First-principles data

With r2SCAN+SOC, we obtain for Sn₄Ag₃(001) (C2/m, No. 12) (16.6 Å thick) (remark: doubtful: it includes the strain energy of another functional's geometry) a specific surface energy of 0.60 J/m².
With PBEsol+D3, we obtain for GaAlIn₆Sb₈ (Amm2, No. 38) a formation energy per atom of -0.08 eV atom⁻¹.
With r2SCAN+D3(BJ), we obtain for a neutral Zr-site vacancy (V_Zr) in ZrSc₃N₄ (Cmmm, No. 65) (relative to the pure elements, supercell of 32 atoms) a formation enthalpy of 5.74 eV.
With r2SCAN, we obtain for NbTa₇(100) (I4/mmm, No. 139) (11.6 Å thick) a mean density of states in a window of roughly ±0.2 eV centred on EF of 1.287 states/eV per atom.
With r2SCAN, we obtain for KHSe₃(001) (P1̄, No. 2) (12.6 Å thick) (remark: doubtful: it includes the strain energy of another functional's geometry) a specific surface energy of 0.16 J/m².
Calculations on a (110)-oriented slab of Ni₄Pd (~9 Å slab cut parallel to {100} of the cubic parent structure, with Au occupying the outermost Pd sites) with r2SCAN yield a mean density of states in a window of roughly ±0.2 eV centred on EF of 1.193 states/eV per atom, a spin polarisation near the Fermi level of -75.45 % and a maximum atom-resolved spin moment of 0.790 μ_B.
Calculations on AlAg₂Sc₂(110) (Cmmm, No. 65) (12.6 Å thick) with PBEsol yield a mean density of states in a window of roughly ±0.2 eV centred on EF of 0.959 states/eV per atom.
Calculations on a neutral vanadium-site vacancy (v_V) in Ru₄VNb₃ (P4/mmm, No. 123) (32-atom host supercell) with r2SCAN yield a mean density of states in a window of roughly ±0.4 eV centred on EF of 0.848 states/eV per atom.
Calculations on Bi₄P₃Se (Pm, No. 6) with PET-OMat-S (machine-learned potential) yield an average volume per atom of 27.2 Å³ per atom.
Calculations on Co₄LaB (P6/mmm, No. 191) with PBEsol yield a lattice constant a of 5.058 Å and a lattice parameter c of 6.732 Å. In the lab, it shows a = 5.185 Å (CeCo4B type, 298 K).
Calculations on a (100)-oriented slab of IrY₂Si₂ (ca. 13 Å thick, in the ordered crystal's own setting, outermost Y sites occupied by La) with HISS+SOC yield a mean density of states in a window of roughly ±0.2 eV centred on EF of 0.406 states/eV per atom.
With r2SCAN+rVV10, we obtain for Cd substituting for Ga (Cd_Ga) in Ga₂Pt₉Cr (P4/mmm, No. 123) (1-in-8 replacement) (remark: doubtful: it includes the strain energy of another functional's geometry) an energy of substitution of 0.79 eV.